crystal; method; remark; result
conversion of surface-bound cyclo[C(CHC)CHCHCHCH] to cyclo[C(CC)CHCHCHCH] by O adatoms, with OH* as co-product, on Mo(110); harmonic transition-state theory on r2SCAN+rVV10//rev-vdW-DF2; the same calculation in rev-vdW-DF2 missed its lab check on barriers; "log10 of the forward rate constant in s⁻¹ (200 °C, per site at unit coverages) -6.3; log10 of the forward rate constant in s⁻¹ (300 °C, per site at unit coverages) -2.8; log10 of the forward rate constant in s⁻¹ (400 °C, per site at unit coverages) -0.3; log10 of the backward rate constant in s⁻¹ (300 °C, per site at unit coverages) 4.8"
the reaction RuF5* + BH2* → RuF4* + BH2F* on Ru(0001); harmonic transition-state theory on rev-vdW-DF2; "this method missed its lab check on barriers; further bonds break past the saddle"; "log10 of the forward rate constant in s⁻¹ (200 °C, per site at unit coverages) 8.2; log10 of the forward rate constant in s⁻¹ (300 °C, per site at unit coverages) 9.0; log10 of the forward rate constant in s⁻¹ (400 °C, per site at unit coverages) 9.5"